Task: estimate the ωB97X-D3(BJ) result for the gas-phase SiHBr3 + AlH3 ligand-exchange product complex before dissociation into SiH2Br2 and AlH2Br (spin-zero state).
Answer: Al–Br separation for the bond created by the reaction 2.30 Å and Al-Br Mayer bond order (bond formed by the reaction) 1.00

Task: estimate the ωB97X-D3(BJ) result for the transition state of the gas-phase ligand exchange WH2Br3 + AlH3 → WH3Br2 + AlH2Br (doublet path).
Answer: length of the forming Al–Br bond 2.86 Å and MBO of the forming Al–Br bond 0.24

Task: estimate the ωB97X-D3(BJ) result for the product complex of the gas-phase ligand exchange SiBr3CH3 + Al(CH3)3 → SiBr2(CH3)2 + Al(CH3)2Br (singlet).
Answer: Al–Br separation for the bond created by the reaction 2.31 Å and Al-Br Mayer bond order (bond formed by the reaction) 0.97